Computed values

ScNiPdAl (space group F-43m)
functional: r2SCAN
volume per atom: 15 A^3/atom

KCuPd₂F₈ (space group P-1)
functional: r2SCAN
volume per atom: 15 A^3/atom

Ba₂GaPuS₅ (space group Cmc2₁)
functional: r²SCAN+rVV10
volume per atom: 26 A^3/atom

Mg2MnPd8 (space group C2/m)
functional: r2SCAN
volume per atom: 15 A^3/atom

Ag₄AsSe₃ (space group Cc)
functional: r2SCAN
volume per atom: 24 A^3/atom

CaNiSn2 (space group Cmcm)
functional: r2SCAN
volume per atom: 22 A^3/atom

CaLa₂F₈ (space group C2/m)
functional: r2SCAN
volume per atom: 13 A^3/atom

CrMnFeSb (space group F-43m)
functional: r2SCAN
volume per atom: 15 A^3/atom